DFT results

Q: What does TASK give for an N dangling bond (backed by two Si) near the interface of nitrided SiO2 on Si0.75Ge0.25(110) strained to Si (located in Si0.75Ge0.25, interface 2 at a distance of 0.2 Å) (remark: one site in one model; one charge is only metastable; the defect moves or rebonds away from this site; the same calculation in HSE06 failed its lab check on Si and SiC)?
A: The transition level above valence band of Si0.75Ge0.25 (0/-1) is 0.86 eV.

Task: estimate the HISS result for H_i near the HfO2/SiO2/Si0.75Ge0.25(001) interface (Si0.75Ge0.25 strained to Si) (site in Si0.75Ge0.25, distance to interface 4 = 6.6 Å, lower (001) face next to SiO2, q = +1: bound to 2 Si, q = -1: bound to 1 Si) (remark: one site in one model; a metastable level in HSE06; the same calculation in HSE06 missed its lab check).
Answer: transition level above valence band of Si0.75Ge0.25 (+1/0) 0.92 eV and transition level above valence band of Si0.75Ge0.25 (0/-1) 0.58 eV